Relaxed structures from a DFT study of CH3 adsorbed on Ir(111) precovered with 7.8 CO per nm²

They can include metastable forms and reference structures, such as a clean host or a free molecule. Learned potentials proposed many of the starting structures, and made any amorphous part.

A slab (C9H3Ir96O8), relaxed in rev-vdW-DF2 with the first 64 atoms held:
116
Lattice="10.9144 0 0 -5.4572 9.4522 0 0 0 27.5" pbc="T T F"
Ir 1.364 0.788 6
Ir 4.093 0.788 6
Ir 6.822 0.788 6
Ir 9.55 0.788 6
Ir 0 3.151 6
Ir 2.729 3.151 6
Ir 5.457 3.151 6
Ir 8.186 3.151 6
Ir -1.364 5.514 6
Ir 1.364 5.514 6
Ir 4.093 5.514 6
Ir 6.822 5.514 6
Ir -2.729 7.877 6
Ir 0 7.877 6
Ir 2.729 7.877 6
Ir 5.457 7.877 6
Ir 0 0 8.228
Ir 2.729 0 8.228
Ir 5.457 0 8.228
Ir 8.186 0 8.228
Ir -1.364 2.363 8.228
Ir 1.364 2.363 8.228
Ir 4.093 2.363 8.228
Ir 6.822 2.363 8.228
Ir -2.729 4.726 8.228
Ir 0 4.726 8.228
Ir 2.729 4.726 8.228
Ir 5.457 4.726 8.228
Ir -4.093 7.089 8.228
Ir -1.364 7.089 8.228
Ir 1.364 7.089 8.228
Ir 4.093 7.089 8.228
Ir 0 1.575 10.456
Ir 2.729 1.575 10.456
Ir 5.457 1.575 10.456
Ir 8.186 1.575 10.456
Ir -1.364 3.938 10.456
Ir 1.364 3.938 10.456
Ir 4.093 3.938 10.456
Ir 6.822 3.938 10.456
Ir -2.729 6.301 10.456
Ir 0 6.301 10.456
Ir 2.729 6.301 10.456
Ir 5.457 6.301 10.456
Ir -4.093 8.665 10.456
Ir -1.364 8.665 10.456
Ir 1.364 8.665 10.456
Ir 4.093 8.665 10.456
Ir 1.364 0.788 12.684
Ir 4.093 0.788 12.684
Ir 6.822 0.788 12.684
Ir 9.55 0.788 12.684
Ir 0 3.151 12.684
Ir 2.729 3.151 12.684
Ir 5.457 3.151 12.684
Ir 8.186 3.151 12.684
Ir -1.364 5.514 12.684
Ir 1.364 5.514 12.684
Ir 4.093 5.514 12.684
Ir 6.822 5.514 12.684
Ir -2.729 7.877 12.684
Ir 0 7.877 12.684
Ir 2.729 7.877 12.684
Ir 5.457 7.877 12.684
Ir 0.029 0.004 14.907
Ir 4.086 2.346 14.89
Ir -1.347 2.367 14.881
Ir 6.819 2.365 14.88
Ir 0.001 4.722 14.884
Ir 2.729 4.71 14.885
Ir 5.475 4.729 14.908
Ir 8.176 4.726 14.909
Ir -1.377 7.096 14.906
Ir 1.36 7.096 14.883
Ir 4.121 7.085 14.882
Ir -2.728 9.446 14.95
Ir -0.007 9.437 14.908
Ir 2.735 9.444 14.89
Ir 1.367 2.356 14.958
Ir -4.079 7.077 14.958
Ir 5.49 1.567 17.031
Ir 8.185 1.562 17.021
Ir -1.356 3.932 17.037
Ir 4.102 3.93 17.03
Ir 0.033 6.309 17.028
Ir 2.727 6.306 17.018
Ir 4.093 8.666 17.026
Ir -4.101 8.661 17.249
Ir 1.438 8.657 17.175
Ir -0.047 1.594 17.29
Ir 2.776 1.608 17.28
Ir 6.827 3.873 17.289
Ir 1.37 3.995 17.29
Ir -2.686 6.261 17.265
Ir 5.405 6.283 17.297
Ir -1.29 8.661 17.276
C -0.377 1.691 19.106
C 2.942 1.819 19.109
C 6.775 3.498 19.099
C 1.31 4.373 19.099
C -2.5 6.032 19.092
C 5.085 6.157 19.112
C -4.175 8.65 19.096
C -1.112 8.651 19.112
C 1.919 8.668 19.258
H 3.007 8.653 19.441
H 6.968 0.128 19.716
H 1.483 7.776 19.729
O -0.593 1.774 20.24
O 6.733 3.231 20.224
O 1.261 4.627 20.227
O -2.392 5.872 20.233
O 4.87 6.062 20.245
O 3.04 1.972 20.251
O -4.212 8.64 20.252
O -1.01 8.652 20.264

A slab (C9H3Ir96O8), relaxed in rev-vdW-DF2 with the first 64 atoms held:
116
Lattice="10.9144 0 0 -5.4572 9.4522 0 0 0 27.5" pbc="T T F"
Ir 1.364 0.788 6
Ir 4.093 0.788 6
Ir 6.822 0.788 6
Ir 9.55 0.788 6
Ir 0 3.151 6
Ir 2.729 3.151 6
Ir 5.457 3.151 6
Ir 8.186 3.151 6
Ir -1.364 5.514 6
Ir 1.364 5.514 6
Ir 4.093 5.514 6
Ir 6.822 5.514 6
Ir -2.729 7.877 6
Ir 0 7.877 6
Ir 2.729 7.877 6
Ir 5.457 7.877 6
Ir 0 0 8.228
Ir 2.729 0 8.228
Ir 5.457 0 8.228
Ir 8.186 0 8.228
Ir -1.364 2.363 8.228
Ir 1.364 2.363 8.228
Ir 4.093 2.363 8.228
Ir 6.822 2.363 8.228
Ir -2.729 4.726 8.228
Ir 0 4.726 8.228
Ir 2.729 4.726 8.228
Ir 5.457 4.726 8.228
Ir -4.093 7.089 8.228
Ir -1.364 7.089 8.228
Ir 1.364 7.089 8.228
Ir 4.093 7.089 8.228
Ir 0 1.575 10.456
Ir 2.729 1.575 10.456
Ir 5.457 1.575 10.456
Ir 8.186 1.575 10.456
Ir -1.364 3.938 10.456
Ir 1.364 3.938 10.456
Ir 4.093 3.938 10.456
Ir 6.822 3.938 10.456
Ir -2.729 6.301 10.456
Ir 0 6.301 10.456
Ir 2.729 6.301 10.456
Ir 5.457 6.301 10.456
Ir -4.093 8.665 10.456
Ir -1.364 8.665 10.456
Ir 1.364 8.665 10.456
Ir 4.093 8.665 10.456
Ir 1.364 0.788 12.684
Ir 4.093 0.788 12.684
Ir 6.822 0.788 12.684
Ir 9.55 0.788 12.684
Ir 0 3.151 12.684
Ir 2.729 3.151 12.684
Ir 5.457 3.151 12.684
Ir 8.186 3.151 12.684
Ir -1.364 5.514 12.684
Ir 1.364 5.514 12.684
Ir 4.093 5.514 12.684
Ir 6.822 5.514 12.684
Ir -2.729 7.877 12.684
Ir 0 7.877 12.684
Ir 2.729 7.877 12.684
Ir 5.457 7.877 12.684
Ir 5.482 0.006 14.906
Ir 8.178 0.002 14.908
Ir 1.38 2.376 14.89
Ir 4.115 2.373 14.907
Ir 9.534 2.358 14.884
Ir 0.001 4.716 14.877
Ir 2.736 4.713 14.907
Ir 5.467 4.72 14.945
Ir 8.164 4.731 14.914
Ir -1.375 7.083 14.891
Ir 1.379 7.089 14.884
Ir 4.109 7.078 14.886
Ir -2.722 9.45 14.886
Ir 5.464 9.438 14.882
Ir 6.822 2.352 14.96
Ir -4.09 7.085 14.957
Ir 0.021 1.572 17.02
Ir 2.729 1.569 17.03
Ir -1.347 3.934 17.024
Ir 0.013 6.295 17.022
Ir 2.729 6.296 17.03
Ir -1.345 8.648 17.028
Ir 4.117 8.658 17.035
Ir -2.643 6.31 17.177
Ir 5.44 1.533 17.281
Ir 8.259 1.551 17.288
Ir 1.321 3.93 17.294
Ir 4.062 3.933 17.265
Ir 6.867 3.944 17.253
Ir 5.449 6.336 17.272
Ir 1.387 8.598 17.281
Ir -4.061 8.703 17.29
C 5.266 1.296 19.105
C 8.598 1.433 19.102
C 0.959 3.937 19.106
C 3.904 3.92 19.105
C 6.944 3.936 19.098
C 5.235 6.556 19.095
C 1.464 8.224 19.091
C -3.983 9.069 19.099
C -2.251 6.438 19.279
H -1.679 7.346 19.524
H -1.67 5.567 19.614
H -3.199 6.469 19.826
O 5.162 1.125 20.245
O 8.822 1.343 20.234
O 0.691 3.945 20.232
O 5.098 6.718 20.233
O 1.521 7.959 20.215
O -3.923 9.313 20.228
O 3.8 3.914 20.256
O 6.978 3.916 20.253

A slab (C9H3Ir96O8), relaxed in rev-vdW-DF2 with the first 64 atoms held:
116
Lattice="10.9144 0 0 -5.4572 9.4522 0 0 0 27.5" pbc="T T F"
Ir 1.364 0.788 6
Ir 4.093 0.788 6
Ir 6.822 0.788 6
Ir 9.55 0.788 6
Ir 0 3.151 6
Ir 2.729 3.151 6
Ir 5.457 3.151 6
Ir 8.186 3.151 6
Ir -1.364 5.514 6
Ir 1.364 5.514 6
Ir 4.093 5.514 6
Ir 6.822 5.514 6
Ir -2.729 7.877 6
Ir 0 7.877 6
Ir 2.729 7.877 6
Ir 5.457 7.877 6
Ir 0 0 8.228
Ir 2.729 0 8.228
Ir 5.457 0 8.228
Ir 8.186 0 8.228
Ir -1.364 2.363 8.228
Ir 1.364 2.363 8.228
Ir 4.093 2.363 8.228
Ir 6.822 2.363 8.228
Ir -2.729 4.726 8.228
Ir 0 4.726 8.228
Ir 2.729 4.726 8.228
Ir 5.457 4.726 8.228
Ir -4.093 7.089 8.228
Ir -1.364 7.089 8.228
Ir 1.364 7.089 8.228
Ir 4.093 7.089 8.228
Ir 0 1.575 10.456
Ir 2.729 1.575 10.456
Ir 5.457 1.575 10.456
Ir 8.186 1.575 10.456
Ir -1.364 3.938 10.456
Ir 1.364 3.938 10.456
Ir 4.093 3.938 10.456
Ir 6.822 3.938 10.456
Ir -2.729 6.301 10.456
Ir 0 6.301 10.456
Ir 2.729 6.301 10.456
Ir 5.457 6.301 10.456
Ir -4.093 8.665 10.456
Ir -1.364 8.665 10.456
Ir 1.364 8.665 10.456
Ir 4.093 8.665 10.456
Ir 1.364 0.788 12.684
Ir 4.093 0.788 12.684
Ir 6.822 0.788 12.684
Ir 9.55 0.788 12.684
Ir 0 3.151 12.684
Ir 2.729 3.151 12.684
Ir 5.457 3.151 12.684
Ir 8.186 3.151 12.684
Ir -1.364 5.514 12.684
Ir 1.364 5.514 12.684
Ir 4.093 5.514 12.684
Ir 6.822 5.514 12.684
Ir -2.729 7.877 12.684
Ir 0 7.877 12.684
Ir 2.729 7.877 12.684
Ir 5.457 7.877 12.684
Ir 2.743 0.017 14.882
Ir 5.479 0.013 14.906
Ir 1.361 2.356 14.882
Ir 4.099 2.351 14.907
Ir 6.834 2.361 14.949
Ir 9.531 2.367 14.906
Ir -0.004 4.723 14.881
Ir 2.74 4.727 14.885
Ir 5.469 4.714 14.884
Ir -1.361 7.082 14.896
Ir 1.387 7.096 14.909
Ir 4.082 7.093 14.911
Ir 6.829 7.074 14.885
Ir 5.438 9.448 14.883
Ir 8.193 4.708 14.954
Ir 2.725 9.44 14.957
Ir 0.016 1.566 17.026
Ir 1.382 3.935 17.025
Ir 4.09 3.936 17.03
Ir 0.006 6.294 17.03
Ir 5.484 6.299 17.035
Ir -4.074 8.661 17.01
Ir -1.362 8.659 17.027
Ir 8.22 1.572 17.242
Ir -2.711 6.37 17.174
Ir 2.685 1.568 17.296
Ir 5.427 1.581 17.271
Ir -1.3 3.963 17.29
Ir 6.812 3.99 17.28
Ir 2.748 6.238 17.283
Ir 1.343 8.625 17.284
Ir 4.163 8.642 17.288
C 2.321 1.555 19.108
C 5.27 1.587 19.111
C 8.304 1.568 19.09
C -0.887 3.994 19.091
C 6.662 4.216 19.109
C 2.819 5.868 19.096
C 1.168 8.396 19.108
C 4.496 8.521 19.102
C -2.615 6.838 19.264
H -1.993 7.729 19.452
H -3.624 7.04 19.647
H -2.179 5.999 19.816
O 2.059 1.542 20.235
O 8.348 1.558 20.245
O -0.606 4.023 20.214
O 2.875 5.609 20.221
O 1.058 8.232 20.248
O 4.721 8.425 20.233
O 5.168 1.594 20.262
O 6.572 4.366 20.252

A slab (C9H3Ir96O8), relaxed in rev-vdW-DF2 with the first 64 atoms held:
116
Lattice="10.9144 0 0 -5.4572 9.4522 0 0 0 27.5" pbc="T T F"
Ir 1.364 0.788 6
Ir 4.093 0.788 6
Ir 6.822 0.788 6
Ir 9.55 0.788 6
Ir 0 3.151 6
Ir 2.729 3.151 6
Ir 5.457 3.151 6
Ir 8.186 3.151 6
Ir -1.364 5.514 6
Ir 1.364 5.514 6
Ir 4.093 5.514 6
Ir 6.822 5.514 6
Ir -2.729 7.877 6
Ir 0 7.877 6
Ir 2.729 7.877 6
Ir 5.457 7.877 6
Ir 0 0 8.228
Ir 2.729 0 8.228
Ir 5.457 0 8.228
Ir 8.186 0 8.228
Ir -1.364 2.363 8.228
Ir 1.364 2.363 8.228
Ir 4.093 2.363 8.228
Ir 6.822 2.363 8.228
Ir -2.729 4.726 8.228
Ir 0 4.726 8.228
Ir 2.729 4.726 8.228
Ir 5.457 4.726 8.228
Ir -4.093 7.089 8.228
Ir -1.364 7.089 8.228
Ir 1.364 7.089 8.228
Ir 4.093 7.089 8.228
Ir 0 1.575 10.456
Ir 2.729 1.575 10.456
Ir 5.457 1.575 10.456
Ir 8.186 1.575 10.456
Ir -1.364 3.938 10.456
Ir 1.364 3.938 10.456
Ir 4.093 3.938 10.456
Ir 6.822 3.938 10.456
Ir -2.729 6.301 10.456
Ir 0 6.301 10.456
Ir 2.729 6.301 10.456
Ir 5.457 6.301 10.456
Ir -4.093 8.665 10.456
Ir -1.364 8.665 10.456
Ir 1.364 8.665 10.456
Ir 4.093 8.665 10.456
Ir 1.364 0.788 12.684
Ir 4.093 0.788 12.684
Ir 6.822 0.788 12.684
Ir 9.55 0.788 12.684
Ir 0 3.151 12.684
Ir 2.729 3.151 12.684
Ir 5.457 3.151 12.684
Ir 8.186 3.151 12.684
Ir -1.364 5.514 12.684
Ir 1.364 5.514 12.684
Ir 4.093 5.514 12.684
Ir 6.822 5.514 12.684
Ir -2.729 7.877 12.684
Ir 0 7.877 12.684
Ir 2.729 7.877 12.684
Ir 5.457 7.877 12.684
Ir 0.026 0.01 14.905
Ir 2.728 0.002 14.944
Ir 8.192 0.005 14.898
Ir 4.086 2.343 14.888
Ir -1.345 2.386 14.918
Ir 6.828 2.367 14.886
Ir 0.003 4.713 14.901
Ir 2.729 4.711 14.883
Ir 5.463 4.726 14.896
Ir 8.174 4.724 14.915
Ir -1.374 7.089 14.892
Ir 1.361 7.096 14.879
Ir 4.114 7.09 14.88
Ir 6.82 7.084 14.919
Ir -0.012 9.437 14.914
Ir 1.361 2.361 14.964
Ir 5.49 1.559 17.037
Ir 8.18 1.561 17.035
Ir 4.105 3.925 17.021
Ir -2.723 6.297 17.047
Ir 0.033 6.311 17.026
Ir 2.724 6.315 17.019
Ir 4.095 8.664 17.026
Ir 1.431 8.658 17.174
Ir -0.028 1.573 17.271
Ir 2.787 1.587 17.281
Ir 6.805 3.897 17.287
Ir -1.37 3.982 17.278
Ir 1.411 3.984 17.282
Ir 5.414 6.287 17.284
Ir -4.091 8.633 17.258
Ir -1.298 8.622 17.288
C -0.271 1.548 19.102
C 3.03 1.677 19.111
C 6.623 3.591 19.102
C -1.433 4.33 19.094
C 1.578 4.32 19.094
C 5.049 6.184 19.094
C -1.173 8.344 19.11
C -4.117 8.53 19.103
C 1.85 8.704 19.27
H 2.928 8.801 19.478
H 6.791 0.111 19.721
H 1.499 7.768 19.726
O -0.432 1.55 20.248
O 6.499 3.371 20.231
O 1.695 4.543 20.224
O -1.48 4.578 20.223
O 4.788 6.108 20.219
O -1.094 8.146 20.246
O 3.188 1.736 20.255
O -4.128 8.463 20.257

A slab (C8Ir96O8), relaxed in rev-vdW-DF2 with the first 64 atoms held:
112
Lattice="10.9144 0 0 -5.4572 9.4522 0 0 0 27.5" pbc="T T F"
Ir 1.364 0.788 6
Ir 4.093 0.788 6
Ir 6.822 0.788 6
Ir 9.55 0.788 6
Ir 0 3.151 6
Ir 2.729 3.151 6
Ir 5.457 3.151 6
Ir 8.186 3.151 6
Ir -1.364 5.514 6
Ir 1.364 5.514 6
Ir 4.093 5.514 6
Ir 6.822 5.514 6
Ir -2.729 7.877 6
Ir 0 7.877 6
Ir 2.729 7.877 6
Ir 5.457 7.877 6
Ir 0 0 8.228
Ir 2.729 0 8.228
Ir 5.457 0 8.228
Ir 8.186 0 8.228
Ir -1.364 2.363 8.228
Ir 1.364 2.363 8.228
Ir 4.093 2.363 8.228
Ir 6.822 2.363 8.228
Ir -2.729 4.726 8.228
Ir 0 4.726 8.228
Ir 2.729 4.726 8.228
Ir 5.457 4.726 8.228
Ir -4.093 7.089 8.228
Ir -1.364 7.089 8.228
Ir 1.364 7.089 8.228
Ir 4.093 7.089 8.228
Ir 0 1.575 10.456
Ir 2.729 1.575 10.456
Ir 5.457 1.575 10.456
Ir 8.186 1.575 10.456
Ir -1.364 3.938 10.456
Ir 1.364 3.938 10.456
Ir 4.093 3.938 10.456
Ir 6.822 3.938 10.456
Ir -2.729 6.301 10.456
Ir 0 6.301 10.456
Ir 2.729 6.301 10.456
Ir 5.457 6.301 10.456
Ir -4.093 8.665 10.456
Ir -1.364 8.665 10.456
Ir 1.364 8.665 10.456
Ir 4.093 8.665 10.456
Ir 1.364 0.788 12.684
Ir 4.093 0.788 12.684
Ir 6.822 0.788 12.684
Ir 9.55 0.788 12.684
Ir 0 3.151 12.684
Ir 2.729 3.151 12.684
Ir 5.457 3.151 12.684
Ir 8.186 3.151 12.684
Ir -1.364 5.514 12.684
Ir 1.364 5.514 12.684
Ir 4.093 5.514 12.684
Ir 6.822 5.514 12.684
Ir -2.729 7.877 12.684
Ir 0 7.877 12.684
Ir 2.729 7.877 12.684
Ir 5.457 7.877 12.684
Ir 0.032 0.002 14.913
Ir 8.202 -0.001 14.88
Ir -1.347 2.371 14.883
Ir 4.082 2.355 14.889
Ir 6.819 2.37 14.884
Ir -0.005 4.715 14.884
Ir 2.73 4.707 14.889
Ir 5.473 4.729 14.913
Ir 8.173 4.726 14.913
Ir -1.384 7.094 14.906
Ir 1.355 7.078 14.868
Ir 4.122 7.083 14.891
Ir -0.022 9.447 14.882
Ir 1.365 2.354 14.959
Ir -4.081 7.077 14.96
Ir -2.729 9.445 14.954
Ir 8.177 1.539 17.035
Ir 5.488 1.562 17.029
Ir -1.359 3.928 17.039
Ir 4.098 3.932 17.036
Ir 0.037 6.308 17.029
Ir 2.715 6.326 17.034
Ir 1.407 8.658 17.037
Ir 4.06 8.666 17.043
Ir -4.104 8.661 17.243
Ir -0.053 1.587 17.291
Ir 2.777 1.604 17.281
Ir 6.826 3.87 17.29
Ir 1.371 3.995 17.292
Ir -2.686 6.262 17.266
Ir 5.4 6.288 17.294
Ir -1.279 8.66 17.289
C -0.36 1.673 19.113
C 2.97 1.791 19.111
C 6.779 3.519 19.106
C 1.315 4.341 19.11
C -2.472 6.055 19.093
C 5.097 6.173 19.115
C -4.116 8.645 19.094
C -0.909 8.646 19.102
O 6.74 3.276 20.235
O 1.271 4.568 20.242
O -2.339 5.911 20.233
O -4.106 8.635 20.25
O -0.661 8.645 20.231
O -0.555 1.75 20.25
O 3.092 1.923 20.253
O 4.9 6.084 20.251
